Formula & System & Functional & Remark & Bond length C-H [Å] & Height above the adsorbate-free surface's top heavy atom [Å] \\
\hline
(0001) face of low quartz (α-SiO2), terminated by geminal silanols at 9.7 per nm² & C atom (in C12H33HfN4; bonded to 3 H and C; C-C 1.51 Å) of reacted Hf(NEtMe)4 (turned into C12H33HfN4 (with H from the slab, on O)), surface coverage 0.70 nm⁻² & r2SCAN+rVV10 & other products may be lower & 1.09 & 3.5 \\